Compound  Functional  Remark  High-frequency relative permittivity (ε_∞)  ε(0)
(Ta2O5)0.89(La2O3)0.11 glass  r²SCAN+rVV10  a learned potential made the glass  4.19  18.9
Si40N35H25 glass (at.%, mass density 2.564 g cm⁻³)  r²SCAN+rVV10  a learned potential made the glass  5.03  8.56
(SiO2)0.421(CaO)0.409(Al2O3)0.17 glass  r²SCAN+rVV10  a learned potential made the glass  2.68  8.30
amorphous Zr91Hf9 oxide  r²SCAN+rVV10  a learned potential made the glass  4.81  24.1
(ZrO2)0.546(TiO2)0.361(Bi2O3)0.093 glass  r²SCAN+rVV10  a learned potential made the glass  5.12  29.8
amorphous As5Se68S27  r²SCAN+rVV10  a learned potential made the glass  6.73  7.80
(Ta2O5)0.76(Nb2O5)0.24 glass  r²SCAN+rVV10  a learned potential made the glass  4.35  22.4
(SnO2)0.624(GeO2)0.301(In2O3)0.075 glass  r²SCAN+rVV10  a learned potential made the glass  3.98  14.2
Ge28As29Te23Se20 glass  r²SCAN+rVV10  a learned potential made the glass  12.3  18.1
(HfO2)0.895(Al2O3)0.105 glass  r²SCAN+rVV10  a learned potential made the glass  4.19  18.3
amorphous Zn55Sn45 oxide  r²SCAN+rVV10  a learned potential made the glass  4.29  15.4
amorphous Zn65Sn35 oxide  r²SCAN+rVV10  a learned potential made the glass  4.32  16.1
(SiO2)0.67(K2O)0.117(CaO)0.212 glass  r²SCAN+rVV10  a learned potential made the glass; the cells have voids  2.35  6.28
Ge16As17Se67 glass  r²SCAN+rVV10  a learned potential made the glass  6.97  9.92
a-Si$_{29.1}$Al$_{7.7}$O$_{49.9}$N$_{13.3}$  r²SCAN+rVV10  a learned potential made the glass  2.68  5.92
amorphous Zn29Sn28Zr22Al21 oxide  r²SCAN+rVV10  a learned potential made the glass  3.96  14.8
amorphous Ge20Se71S9  r²SCAN+rVV10  a learned potential made the glass  6.23  7.75
amorphous Si87Sr13 oxynitride with 67% N  r²SCAN+rVV10  a learned potential made the glass  3.46  8.49
amorphous Ge22Sb20S39Se19  r²SCAN+rVV10  a learned potential made the glass  8.25  16.8
Ge42Se58 glass  r²SCAN+rVV10  a learned potential made the glass  8.51  16.4
(Al2O3)0.584(Ta2O5)0.186(HfO2)0.23 glass  r²SCAN+rVV10  a learned potential made the glass  3.47  12.4
(Al2O3)0.505(Lu2O3)0.297(TiO2)0.198 glass  r²SCAN+rVV10  a learned potential made the glass  3.44  12.3
(In2O3)0.538(HfO2)0.462 glass  r²SCAN+rVV10  a learned potential made the glass  4.37  18.7
(ZnO)0.503(GeO2)0.299(In2O3)0.102(Al2O3)0.096 glass  r²SCAN+rVV10  a learned potential made the glass  3.61  12.2